Compound	Space group	Case	Functional	Remark	Result	observed
UNBr	P4/nmm	-	LDA	doubtful	DOS near EF (about ±0.2 eV) 1.983 states/eV per atom; spin polarisation near the Fermi level 99.70 %	-
Fe3Ge2	R-3m	spins parallel	LDA	-	DOS near EF (about ±0.2 eV) 0.779 states/eV per atom; spin polarisation near the Fermi level -53.91 %; largest on-site spin moment 1.559 μB	-
ZrSeTe	P63mc	-	rev-vdW-DF2	-	DOS near EF (about ±0.2 eV) 0.283 states/eV per atom	-
MnFe2Pb3	Cmmm	-	GGA-PBEsol	-	DOS near EF (about ±0.2 eV) 0.806 states/eV per atom; spin polarisation near the Fermi level -43.63 %; largest on-site spin moment 3.297 μB	-
MnPd5Si	P4/mmm	+1.2% biaxial strain in the (001) plane	TPSS	-	DOS near EF (about ±0.2 eV) 0.341 states/eV per atom; spin polarisation near the Fermi level 14.52 %; largest on-site spin moment 3.943 μB; E(ε) − E(0) 3.070 meV per atom; average in-plane normal stress (+ tensile, − compressive) 2.700 GPa	-
MoRu3Ge4	R3	-	LDA	-	DOS near EF (about ±0.2 eV) 0.733 states/eV per atom	-
RuCuAl	Imma	-	LDA	-	DOS near EF (about ±0.2 eV) 1.005 states/eV per atom; largest on-site spin moment 0.001 μB	-
TaAg	P4/nmm	at the lattice parameters of TaPd	GGA-PBEsol	-	DOS near EF (about ±0.2 eV) 0.836 states/eV per atom; average electron speed at the Fermi level 3.936 10⁵ m/s	-
PbSnZn2Se4	R3m	-	r²SCAN	-	DOS near EF (about ±0.2 eV) 0.059 states/eV per atom	-
Pd3TeSSe4	P3m1	-	HSE12s	-	DOS near EF (about ±0.2 eV) 0.318 states/eV per atom	-
La6Al2NO	Fm-3m	under biaxial strain of -2% in the (110) plane	GGA-PBEsol	doubtful	DOS near EF (about ±0.2 eV) 0.455 states/eV per atom	-
CuCdGe2As4	I-4	under biaxial strain of -2.4% in the (001) plane	MS1	doubtful: the average over energy may be far from the value at the Fermi level itself, and can even change the other way	DOS near EF (about ±0.2 eV) 0.415 states/eV per atom	-
Sn2In2Te5	P-3m1	-	vdW-DF2	-	DOS near EF (about ±0.2 eV) 0.418 states/eV per atom	-
ordered In0.6Al0.4P	R-3m	-	LDA	-	DOS near EF (about ±0.2 eV) 0.478 states/eV per atom	-
MoIrCo	P21/m	-	HSEsol	-	DOS near EF (about ±0.2 eV) 0.474 states/eV per atom	-
Zr2Ti2Si3	C2/m	-	GGA-PBEsol	-	DOS near EF (about ±0.2 eV) 0.662 states/eV per atom	-
BaCo6As2	P4/mmm	-	GGA-PBEsol	-	DOS near EF (about ±0.2 eV) 1.085 states/eV per atom; spin polarisation near the Fermi level -26.38 %; largest on-site spin moment 1.718 μB	-
TiSnTaS6	P3m1	-0.5% uniaxial strain along [11-20]	HSE06+D3(BJ)	-	DOS near EF (about ±0.2 eV) 0.225 states/eV per atom; E(ε) − E(0) 0.211 meV per atom; applied uniaxial stress (σ > 0 for tension) -0.769 GPa	-
CuInGe2O6	R3	-	GGA-PBEsol	-	DOS near EF (about ±0.2 eV) 0.466 states/eV per atom	-
Hf6CoTe2	P-62m	at the lattice parameters of Hf6CoSe2	r²SCAN	-	DOS near EF (about ±0.2 eV) 0.472 states/eV per atom	-
Hf3Zr3GaBi2	P-62m	+4.5% (11-20) biaxial strain, out-of-plane dimension fixed	MGGAC	-	DOS near EF (about ±0.2 eV) 0.276 states/eV per atom	-
Co2IrNi3Ga2	P-4m2	+1.5% (001) biaxial strain, out-of-plane dimension fixed	r²SCAN+rVV10	-	DOS near EF (about ±0.2 eV) 0.610 states/eV per atom; spin polarisation near the Fermi level -50.70 %; largest on-site spin moment 1.826 μB	-
MnAl	Pm-3m	uniaxial [111] strain of +0.75%	GGA-PBEsol	-	DOS near EF (about ±0.2 eV) 1.054 states/eV per atom; average electron speed at the Fermi level 2.629 10⁵ m/s; spin polarisation near the Fermi level -83.08 %; largest on-site spin moment 1.852 μB; E(ε) − E(0) 0.549 meV per atom; applied uniaxial stress (σ > 0 for tension) 2.013 GPa	unstrained MnAl (τ, P4/mmm): ordered moment 1.94 μB (for Mn)
HgSnS	Cmcm	at 1 GPa	r²SCAN+rVV10	-	DOS near EF (about ±0.2 eV) 0.081 states/eV per atom	-